Na2CdGeSe4 in No. 82 by r²SCAN, on the structure from HSEsol -> high-frequency dielectric constant calculated with r2SCAN 4.84
LiY2CuSe4 in No. 166 by r²SCAN, on the structure from r²SCAN -> high-frequency dielectric constant calculated with r2SCAN 7.28
RbTaF6 in Fm-3m by r²SCAN, on the structure from HSE06 -> high-frequency dielectric constant calculated with r2SCAN 1.64
Cu4NbS4Cl in No. 5 by r²SCAN, on the structure from r²SCAN+rVV10 -> high-frequency dielectric constant calculated with r2SCAN 6.35
Ca2Zn2HfN4 in No. 166 by r²SCAN, on the structure from r²SCAN -> high-frequency dielectric constant calculated with r2SCAN 7.25